{"compound": "HfZr2TiO8", "space_group": "C222", "system": "+3% biaxial strain in the (001) plane", "method": "DFT-PBEsol", "average volume per atom [Å3/atom]": 13.7}
{"compound": "Li2H6SeSO10", "space_group": "P1", "system": "under biaxial strain of -0.8% in the (010) plane", "method": "DFT-PBEsol", "average volume per atom [Å3/atom]": 9.7}
{"compound": "PtNi3Al4", "space_group": "R3", "system": "at p = 6 GPa", "method": "DFT-PBEsol", "relative volume change [%]": -3.157}
{"compound": "ordered Hf0.25Ti0.75O2", "space_group": "C2/m", "system": "uniaxial ε_[010] = +3%, ε⊥ = 0", "method": "DFT-PBEsol", "remark": "doubtful", "electron band mass [mₑ]": 0.92}